r²SCAN predicts that In2Ga2AlSb5 (space group R3m) (remark: doubtful: two programs disagree under PBEsol) has a lattice thermal conductivity along the c axis at 300 K of 9.586 W/(m K).
GGA-PBEsol gives ordered In0.2Ga0.8Sb (space group R3m) (remark: doubtful) a lattice thermal conductivity along the c axis at 300 K of 10.28 W/(m K). Measurements on In0.2Ga0.8Sb (alloy, F-43m) find a thermal conductivity of 0.068 W/(cm K) (polycrystal, 300 K).